Computed values

Within r2SCAN meta-GGA, a Zn atom (with a share of the trapped electrons; neighbours O at 1.99, 2.00 and 2.02 Å; nearest metal Ga at 2.44 Å; 1.86 Å from the defect) at an O vacancy holding one H (charge -1; as H on metal; the missing O was bonded to 3 In and 1 Ga; nearest metals Ga at 1.5 Å, Zn at 1.9 Å, Ga at 2.2 Å, Zn at 3.2 Å and Ga at 3.3 Å) in non-crystalline InGaZnO4 (remark: such values missed their lab check; a learned potential made the glass; metals trap two of the electrons, and in HSE06 such forms are almost never as stable as charge +1) is found to have a quadrupole coupling C_Q of ⁶⁷Zn of -18.1 MHz and a field-gradient asymmetry η of 0.48.